{"compound": "orthorhombic Cu2ZnSiS4", "space_group": "Pmn21", "system": "Sc(Zn) center, 1-in-4 replacement", "method": "r²SCAN", "net spin moment of the cell [μB]": 1, "largest spin moment on one atom [μB]": 0.524}
{"compound": "tetragonal YNpSb2", "space_group": "P4/mmm", "method": "PET-OMat-S (machine-learned potential)", "bulk modulus [GPa]": 56}
{"compound": "Ca2ScOsO6", "space_group": "P21/c", "method": "HSE06", "remark": "not the ground state", "shortest distance between two atoms [Å]": 1.954}
{"compound": "tetragonal Ti4RuFe3", "space_group": "P4/mmm", "method": "r²SCAN", "volume [Å³/atom]": 13.2}
{"compound": "Pd3Ag2S", "space_group": "P4132", "system": "(001) surface, 7.2 Å film", "method": "PBEsol", "work function [eV]": 4.86}
{"compound": "cubic ScAuAgGa(110) surface", "space_group": "F-43m", "system": "6.9 Å thick film", "method": "HSE06", "remark": "doubtful: the cells may differ in a second way, such as a distortion that only some of them made, so their differences needn't come from the stated change", "work function [eV]": 4.16}
{"compound": "tetragonal MgCoB", "space_group": "P4/nmm", "system": "V(Co)^{0} center, 24-atom supercell, referenced to the pure elements", "method": "PBEsol", "formation energy [eV]": 2.88}
{"compound": "ZrNi2Ge3", "space_group": "I4/mmm", "method": "BEEF-vdW", "density of states within about 0.4 eV of the Fermi level [states/eV per atom]": 0.416}
{"compound": "Pt2Cu", "system": "film, in (0001) orientation,, thickness of about 13 Å, with substitution of the outermost Pt by Au", "method": "PBEsol+SOC", "remark": "doubtful", "work function [eV]": 5.10}
{"compound": "δ′-NbN", "space_group": "P63/mmc", "system": "Rh substituting for Nb, 1 in 18", "method": "HSE06", "density of states within about 0.4 eV of the Fermi level [states/eV per atom]": 0.133}
{"compound": "monoclinic Fe3H4O2F8", "space_group": "C2/m", "system": "V(O)^{0} center, 34-site supercell", "method": "PBEsol", "remark": "not the ground state", "density of states within about 0.4 eV of the Fermi level [states/eV per atom]": 0.406, "spin polarisation near the Fermi level [%]": -96.48, "net spin moment of the cell [μB]": 28, "largest spin moment on one atom [μB]": 3.941}
{"compound": "tetragonal RbAuS2", "space_group": "P4/mbm", "method": "HSE06", "formation energy [eV/atom]": -0.60}